Task: estimate the r2SCAN result for the (10-12) surface of NdAuSn in P63mc (ending in Au over Sn and 2 Nd).
Answer: work function 3.57 eV

Task: estimate the r2SCAN result for the (101) surface of AgPtGaO4 in Imma (ending in half a plane of Ga over Ag).
Answer: work function 5.36 eV

Task: estimate the r2SCAN result for the (101) surface of PdCaBN in P4/nmm, No. 129 (terminated by Ca over Pd).
Answer: work function 2.57 eV

Q: What does r2SCAN give for the (01-12) surface of Fe17Y2C3 in R-3m, No. 166 (terminated by Fe3C over 3 Fe)?
A: The work function is 4.13 eV.

Q: What does r2SCAN+rVV10 give for the (0001) surface of ZnLa3N in R-3c, No. 167 (terminated by half a plane of N over La3Zn)?
A: The work function is 3.09 eV.

Task: estimate the r2SCAN result for the (001) surface of GaAuLa in Imm2, No. 44 (terminated by half a plane of Au over La).
Answer: work function 3.46 eV

Task: estimate the r2SCAN result for the (110) surface of Zn5Rh8B4 in Cmmm, No. 65 (terminated by Zn over B).
Answer: work function 4.29 eV

Task: estimate the r2SCAN result for the (011) surface of Pt3Nb2 in Immm, No. 71 (terminated by Pt over Pt and Nb).
Answer: work function 4.83 eV

Q: What does r2SCAN give for the (011) surface of Mo3Cr2MnB4 in Amm2 (ending in B over Mn)?
A: The work function is 4.75 eV.

Q: What does r2SCAN give for the (110) surface of L12 Pt3Cr in Pm-3m, No. 221 (terminated by 2 Pt over CrPt)?
A: The work function is 5.03 eV.

Q: What does r2SCAN give for the (10-11) surface of CeMg2Ni9 in R-3m (ending in Ce over Ni)?
A: The work function is 2.86 eV.

Task: estimate the r2SCAN result for the (210) surface of Ga2Ru2Mg in P4/mbm, No. 127 (terminated by half a plane of Mg over Ga).
Answer: work function 4.06 eV